DFT results

Compound, Space group, Case, Functional, Remark, Result
tetragonal GaRu2Sc3, P4/mmm, -, PBEsol, -, B0 125 GPa
orthorhombic C3Ge3Si5Sn, Pmm2, "neutral C vacancy (V_C) (site 3 of 3), 48-site supercell", SG4, -, density of electronic states g(E) within roughly 0.4 eV on either side of the Fermi level 0.180 states/eV per atom
CaHOF, Pmn21, "(010) surface, 11.1 Å film", r2SCAN+rVV10, -, "calculated direct gap Eg,dir 5.646 eV"
rhombohedral CaHPZn (11-20), R-3m, d_slab = 9.9 Å, HSE12, -, "calculated direct gap Eg,dir 2.184 eV"
Sc5PSe4, I4/m, -, LDA, doubtful: it includes the strain energy of another functional's geometry, ΔEf -1.77 eV per atom
Ca5Ag4Zn, P4/mmm, "(101) surface, 14.3 Å film", LDA, doubtful: it includes the strain energy of another functional's geometry, specific surface energy 0.96 J/m²
tetragonal BaNb7O9, P4/mmm, "C-on-O substitution (C_O) (site 3 of 4), C doping level: 5.56%", HISS, -, density of electronic states g(E) within roughly 0.4 eV on either side of the Fermi level 0.119 states/eV per atom
monoclinic NiPtSb4, P2/m, -, r2SCAN-L, -, density of electronic states g(E) within roughly 0.2 eV on either side of the Fermi level 0.355 states/eV per atom
monoclinic IrLa2O6Zn (0 1 0), P21/c, d_slab = 11.5 Å, HSE12s, -, calculated band gap 1.85 eV
MoO3-II, P21/m, "Se substituting for Mo, 12.5% Se", r2SCAN+rVV10, doubtful, c-axis length 7.213 Å
Ta2Nb2V3C7, R-3m, -, PBEsol, -, ΔEf -0.56 eV per atom
cubic GdMn3O12V4, Im-3, "neutral Gd antisite on the Mn site (Gd_Mn), 40-atom cell, chemical potentials of the pure elements", r2SCAN, doubtful: it includes the strain energy of another functional's geometry, energy of formation -2.62 eV
orthorhombic MgNiSn2 (1 0 0), Cmmm, d_slab = 6.9 Å, LDA, -, E_vac − EF 4.43 eV
monoclinic AlGa4In3Sb8, Pm, "Ge-on-Sb substitution (Ge_Sb) (site 1 of 8), 1/16 substitution", r2SCAN, -, "unit-cell edge length a 7.708 Å; b-axis length 4.395 Å; c-axis length 14.76 Å; doped-site bond distance d_avg, averaged over the 4 nearest neighbours 2.546 Å; lattice volume change on a per-atom basis -1.417 %"
rhombohedral Hg2S3Se2Zn3, R3m, "neutral Se antisite on the S site (Se_S) (site 1 of 3), 40-site supercell", r2SCAN, -, "avg. 1NN radial relaxation around the defect (+ outward, − inward) 0.083 Å; maximum host-atom displacement 0.154 Å"
orthorhombic Ba2Bi2Sn (0 0 1), Immm, d_slab = 15.3 Å, HSE06, -, E_vac − EF 1.29 eV